DFT results

Ti4AlPbC2 in P63/mmc by r2SCAN meta-GGA -> bulk modulus 137 GPa
molybdenite (moly disulfide) in P63/mmc by r²SCAN+rVV10 -> bulk modulus 58 GPa; vs measured: bulk modulus 53.4 GPa
Sc2AsS in P63/mmc by DFT (PBEsol) -> bulk modulus 98 GPa
SrIr2P2 in Pnma by r²SCAN+rVV10 -> bulk modulus 120 GPa
NbZnGaAl in I-4m2 by r2SCAN meta-GGA -> bulk modulus 133 GPa
cubic titanium disulphide in Fd-3m by r²SCAN+rVV10 -> bulk modulus 58 GPa; vs measured: TiS2 (P-3m1): bulk modulus 45.9 GPa
BaSc2HfInCO in P4/nmm by r2SCAN meta-GGA -> bulk modulus 54 GPa
Li4Pt7As6 in Im-3m by r2SCAN meta-GGA -> bulk modulus 126 GPa
Ca2BiO2(AsO4) in Cmc21 by r2SCAN meta-GGA -> bulk modulus 71 GPa
Pr6Y17Mg4Pt7 in P63mc by DFT (PBEsol) -> bulk modulus 59 GPa
BaFe7Sc15InS32 in Cm by r2SCAN meta-GGA -> bulk modulus 75 GPa
ZnPd(BO3)2 in R-3 by r²SCAN+rVV10 -> bulk modulus 182 GPa
maslovite (BiPtTe) by r2SCAN meta-GGA -> bulk modulus 95 GPa
TaCu3Po3Se in Pma2 by r2SCAN meta-GGA -> bulk modulus 34 GPa
Mo3N4 in P63/m by r2SCAN meta-GGA -> bulk modulus 220 GPa
Mg2Ti2C in P-3m1 by r2SCAN meta-GGA -> bulk modulus 84 GPa
Be2Si5O12 in C2 by r2SCAN meta-GGA -> bulk modulus 65 GPa
LiAsTeO6 in P42nm by r²SCAN+rVV10 -> bulk modulus 177 GPa
ReCu3As2Se2 in Cmm2 by r2SCAN meta-GGA -> bulk modulus 47 GPa
Cu2HfI6 in P1 by r²SCAN+D4 -> bulk modulus 13 GPa
CuTe in P4/nmm by r²SCAN+rVV10 -> bulk modulus 34 GPa
V4ZnSb2 in I4/mcm by r²SCAN+rVV10 -> bulk modulus 91 GPa
LaScHf2N4 in R-3m by r2SCAN meta-GGA -> bulk modulus 208 GPa
Sc2Ni2In in Immm by r2SCAN meta-GGA -> bulk modulus 110 GPa